First-principles data

formula, symmetry, theory, result
MgCuLa, P-62m, HSEsol+SOC, average DOS within approximately ±0.2 eV of the Fermi level 0.646 states/eV per atom
MnHfF6, Fm-3m, DFT (r2SCAN), magnetization M 0.6 Bohr magnetons per atom
BaPdZnIn, R3m, DFT (r2SCAN), calculated density 6.546 g/cm^3; average nearest-neighbor distance 2.886 Å; a-axis lattice constant 4.533 Å; lattice parameter c 18.13 Å; average of the 6 shortest interatomic distances from the Pd site 2.724 Å
SnHgSe2, R3m, DFT (LDA), mean atomic volume 28 A^3/atom